DFT results

| crystal | space group | theory | formation energy [eV/atom] |
|---|---|---|---|
| Mn2RuO6 | P42/mnm | r²SCAN+U | -1.67 |
| Mn3IrH | Pmm2 | DFT (r2SCAN) | -0.22 |
| K3LuCl6 | R3 | DFT-PBE | -2.15 |
| VNi6Si | P4/mmm | DFT (r2SCAN) | -0.31 |
| PaCo3B2 | P6/mmm | DFT (r2SCAN) | -0.43 |
| Ca2CrOsO6 | R3 | DFT (r2SCAN) | -2.34 |
| Li6Ge2C6Te5 | R-3m | r²SCAN+rVV10 | -0.49 |
| Na2NiAlO4 | P2/m | r²SCAN+U | -2.10 |
| Cs2HgNiCl6 | I4/mmm | r²SCAN+rVV10 | -1.50 |
| Bi2O2Te | I4/mmm | r²SCAN+D4 | -1.00 |
| DyCrO4 zircon | - | r²SCAN+U | -2.82 |
| Ca2LaSbO6 | P21/c | DFT (r2SCAN) | -2.85 |
| LiZn3BO5 | C2221 | DFT (r2SCAN) | -1.97 |
| Fe2TeCl2 | I-4m2 | r²SCAN+U+rVV10 | -0.64 |
| Cs2LiGaF6 | P-3m1 | PBE0 | -2.96 |
| LaCuSiH | P4/nmm | DFT (r2SCAN) | -0.64 |
| RbMnAs | P4/nmm | r²SCAN+rVV10 | -0.66 |
| LiCuP2O6 | C2/c | DFT (r2SCAN) | -2.06 |
| AlNbSe4Br4 | P-1 | r²SCAN+D4 | -0.89 |
| Co3Zn5Ga4 | P4/mmm | DFT (r2SCAN) | -0.03 |
| Fe7Rh2Ga | P4/mmm | DFT (r2SCAN) | -0.22 |
| ordered Rb0.5K1.5PtC2 | P3m1 | r²SCAN+rVV10 | -0.13 |
| Lu2AgAuTe4 | P21 | r²SCAN+rVV10 | -0.94 |
| NaBaNbTcO6 | F-43m | DFT (r2SCAN) | -2.56 |
| TmAgF4 | Cmcm | DFT (r2SCAN) | -3.40 |
| K2TeI4 | P4/mmm | DFT (r2SCAN) | -1.01 |
| EuMg2N2 | P-3m1 | DFT-PBE | -0.74 |
| Pt5ZnP | P4/mmm | DFT (r2SCAN) | -0.47 |
| ordered TlBr0.5Cl0.5 | R-3m | DFT (r2SCAN) | -1.07 |
| CuBS2 | Pmc21 | DFT (r2SCAN) | -0.40 |
| RbBiFe2O5 | Cmc21 | r²SCAN+rVV10 | -1.64 |
| Cs3LaSb2 | Ibam | r²SCAN+rVV10 | -0.82 |